{"formula": "a-InGaO (In:Ga = 3:1)", "case": "O atom (bonded to 2 In and 1 Ga; 2.57 Å from the defect) (the higher in shift of 2 such) at interstitial H (charge +1; as a hydroxyl; nearest metals In at 2.7 Å, In at 2.7 Å, In at 2.8 Å, Ga at 3.1 Å and In at 3.5 Å)", "xc": "r2SCAN", "remark": "not checked against measurements; a learned potential made the glass; without the cell's charged background, about 0.2 eV higher per unit of positive charge; with the core hole its sign may differ", "initial-state chemical shift of the O 1s binding energy from its mean in the defect-free film [eV]": 0.07, "initial-state ΔBE(O 1s) vs. the same atom without the defect [eV]": 0.20}
{"formula": "ZrSi2", "sg": "Cmcm", "case": "interstitial O next to a vacancy of Zr", "xc": "PBEsol + defect scattering theory", "remark": "not checked against measurements; another form has nearly the same energy", "Δρ0,avg/c in the dilute limit [μΩ cm per at.%]": 72.9}
{"formula": "N dangling bond (backed by two Si) with added OH near the interface of Si4O5N2 on Si(001)", "case": "4.5 Å into the a-Si4O5N2 from interface 2", "xc": "HSE06", "remark": "one site in one model; the site was built around H, so may be tight; a lower structure may be missing; not checked against measurements", "binding energy with respect to a gas-phase OH radical, positive when bound, with charge q = 0 before and after [eV]": 2.83, "ΔEb (positive if bound) relative to a free OH radical for EF = E_VBM(Si) [eV]": 2.48, "binding energy (positive if bound) relative to a free OH radical, Fermi level at mid-gap of Si [eV]": 1.92, "energy released on binding a free OH radical, Fermi level at the conduction band minimum of Si [eV]": 1.36}
{"formula": "amorphous InGaZnO4 of low density (4.75 g/cm³)", "case": "O atom (of a hydroxyl; neighbours Ga at 1.94 Å (which has 4 O), Zn at 2.19 Å (4 O), Zn at 2.21 Å (4 O); H at 0.989 Å; 0.99 Å from the defect) at interstitial H (charge +1; as a hydroxyl; nearest metals Ga at 2.4 Å, Ga at 2.6 Å, Zn at 2.7 Å, Zn at 2.9 Å and In at 3.2 Å)", "xc": "r2SCAN with half a core hole", "remark": "such values missed their lab check; a learned potential made the glass", "O K-edge XAS onset shift vs. the same atom in the defect-free structure [eV]": 2.20, "O K-edge XANES centroid shift (same atom, with defect minus without) [eV]": 1.17}
{"formula": "O at the Σ17 (530)[001] symmetric tilt grain boundary in bcc W", "case": "one solute atom per 0.88 nm²", "xc": "RPBE", "remark": "the same calculation in r2SCAN missed its lab check", "E_seg at the most stable segregation site, relative to an interstitial site in bulk W (negative if bound) [eV]": -2.75}
{"formula": "AlAs (F-43m) with C on 3.12% of the As sites (6.8×10²⁰ cm⁻³)", "case": "periodic array of neutral dopants, at the undoped r2SCAN lattice, no spin-orbit coupling", "xc": "TASK on r2SCAN geometries", "remark": "not checked against measurements", "depth of the Fermi level below the VBM [eV]": 0.129, "Fermi level position below the conduction band minimum [eV]": 2.545}
{"formula": "missing Ga atom near the Al2O3/Ga-terminated GaAs(001) interface", "case": "9.0 Å into the GaAs from interface 2, the lower cation-terminated (001) face of GaAs against Al2O3, at a site bonded to 4 As", "xc": "TASK", "remark": "one site in one model; one charge is only metastable; the defect moves or rebonds away from this site; not converged with the cell's size; the same calculation in HSE06 missed its lab check", "(0/-1) charge transition level above the VBM of GaAs [eV]": -0.47}
{"formula": "Ti(C6H6)2* → Ti(C6H6)* + C6H6* on silicon-terminated C54-TiSi2(111) with 13.2 preadsorbed H/nm²", "case": "surface cell area 1.82 nm²", "xc": "r2SCAN+rVV10//rev-vdW-DF2", "remark": "the same calculation in rev-vdW-DF2 missed its lab check on clean surfaces' barriers; the layer has a lower arrangement that the search missed; the surface itself rearranges; counts from the reactant's rearranged layer; the search may have missed a lower arrangement of the layer; may include a further rebuilding of the surface; any barrier to entering the layer is left out; DFT didn't follow the whole path; the saddle is mainly another motion than the bond's breaking", "transition-state energy referenced to the vapour-phase reactant [eV]": -0.13}
{"formula": "β-Si3N4(0001) with 6.0 Si-H and 6.0 NH per nm²", "case": "etch step (*N)2(*NH)SiH + H2O(g) → (*N)(*NH)SiH(OH) + *NH (H2O breaking the Si-N back bond (to *N)), 1.50 nm² cell", "xc": "r2SCAN+rVV10", "HOMO level of the slab before the etch step (E_vac = 0) [eV]": -5.15, "energy of the lowest unoccupied state of the initial slab, referenced to vacuum [eV]": -0.63, "shift in the cell's outward dipole moment in the adsorbed-product state, referenced to the surface before the step [e Å]": -0.02}
{"formula": "polar orthorhombic HfO2 (space group 29) with cation-site Sc at 6.25% and compensating O vacancies on 1.56% of the O sublattice", "case": "(111) film with εxx = εyy = -2% in the film plane, one Hf30Sc2O63 SQS supercell, homogeneous reversal via space group Pbcm, O atoms traversing the cation planes", "xc": "LDA", "remark": "not checked against measurements", "transition-state energy for polarization switching, relative to the initial polar state [meV per formula unit]": 142.3, "energy difference between the reversed and initial states at fixed dopant positions [meV per formula unit]": 7.9, "spontaneous polarization Ps (half the switched charge along c) [μC/cm²]": 66.1}
{"formula": "a shorted capacitor of polar (Pca21) HfO2 (001) between Ti-ended TiN(111) electrodes", "case": "8 cation planes thick, rock-salt TiN strained to fit the film, abrupt single-domain model, polarization counted from cubic fluorite, with 1/2 O added for each outermost cation at its top interface, polarized toward the top interface", "xc": "PBEsol with a finer k-mesh on r2SCAN+rVV10 geometries", "remark": "the same calculation in HSE06 missed its lab check", "Φn (P pointing away from the interface) [eV]": 0.92, "conduction-band offset from the electrode Fermi level (P toward the interface) [eV]": 0.77, "Φp (P pointing away from the interface) [eV]": 3.45, "hole barrier Φh at the interface with positive bound polarization charge [eV]": 3.60}
{"formula": "a-InZnO (In:Zn = 2:1)", "case": "Zn atom (bonded to 4 O and 1 H; to 4 O without the defect; 1.74 Å from the defect) at an O vacancy holding one H (charge -1; as H on metal; the missing O was bonded to 2 In and 1 Zn; nearest metals In at 1.4 Å, In at 2.0 Å, Zn at 3.1 Å, Zn at 3.2 Å and In at 3.7 Å)", "xc": "HSE06 on r2SCAN geometries", "remark": "such values missed their lab check; a learned potential made the glass; metals trap two of the electrons, and in HSE06 such forms are almost never as stable as charge +1; includes a lasting rearrangement of the glass; the sign means little, as η is near 1", "C_Q(⁶⁷Zn) [MHz]": 14.6}
{"formula": "otherwise hydrogen-terminated Si(110) surface", "case": "band of the bend of SiH bonded to three Si (4 modes per cell) at the reacting site after the step SnH4(g) → SnH3* + H* (at two bonded surface atoms (bare Si and bare Si)), cell area 1.3 nm²", "xc": "r2SCAN+rVV10", "remark": "the product may have lower forms", "intensity-weighted band centre (harmonic) [cm^-1]": 630, "ω_harm (D in place of H) [cm^-1]": 475}
{"formula": "wurtzite AlN alloyed with Zn and Ti at 8.33% and 8.33% of the cation sites, respectively", "case": "(0001) film, -1% biaxial strain, one Al40Zn4Ti4N48 SQS, lowest-barrier unconstrained switching path found, 48 f.u.", "xc": "LDA", "remark": "not checked against measurements", "transition-state energy for polarization switching, relative to the initial polar state [meV per formula unit]": 90.3}
{"formula": "a 3-atom Sn cluster on monolayer MoSe2", "case": "lowest form found, unreacted with the surface", "xc": "rev-vdW-DF2", "remark": "the same calculation in r2SCAN+rVV10 missed its lab check; the program warned about an electronic state", "energy released per atom on forming the adsorbed cluster from free gas-phase atoms (positive if exothermic) [eV]": 2.28}
{"formula": "vanadium-doped TiO2 (anatase) with titanium vacancies (Ti sites per 12 f.u.: 4 substituted, 1 empty)", "case": "lowest-energy configuration found, relaxed to zero stress, space group P1, parent anatase axes with a ≤ b, single domain at 0 K and constant strain", "xc": "LDA", "remark": "the same calculation in r2SCAN+rVV10 missed its lab check; the cell is polar, so this may be a frozen ferroelectric's response", "mean static relative permittivity": 42.6, "static dielectric tensor component εaa": 59.6, "static dielectric constant along b": 42.7, "c-axis static κ": 25.4}